First-principles data

- gaseous silicon tetrafluoride (SiF4), F atom (bonded to Si; one of 4 alike), free molecule: HSE06 ΔSCF on r²SCAN+rVV10 geometries core-level F 1s binding energy (from the vacuum level, calibrated to one measured line) 694.55 eV, core-level F 1s binding-energy shift (relative to F bonded to H in gaseous HF) 0.24 eV
- rutile (TiO₂), Ir-for-Ti substitution (Ir_{Ti}): HSE06 distance from the Ir atom to its nearest neighbour, O (charge 0) 1.96 Å, displacement of the Ir atom from the lattice site (charge 0) 0.01 Å, distance from the Ir atom to its nearest neighbour, O (charge -1) 2.01 Å, displacement of the Ir atom from the lattice site (charge -1) 0.00 Å
- clean (110) surface of tungsten, B atom (bonded to 4 H and B, and to 2 W of the surface) of intact adsorbed B2H6, adsorption density 0.88 nm⁻²: PBEsol ΔSCF on r²SCAN+rVV10 geometries (remark: not checked against measurements; partly dissociated, with a bond stretched by over 18%; at best metastable, as a reacted form is lower) core-level B 1s binding-energy shift (relative to B bonded to 4 H and B in gaseous B2H6, after adding the adsorbate-free surface's work function) -1.49 eV
- Si3≡C• dangling bond near the SiO₂/4H-SiC(11-20) interface, 0.8 Å into the 4H-SiC from interface 1, total charge 0, reaction: C• + H2 → C-H + H: HISS (remark: one path at one site in one model; the same calculation in HSE06 missed its lab check) forward barrier 0.44 eV, reverse barrier 0.57 eV, reaction energy (final less initial state) -0.13 eV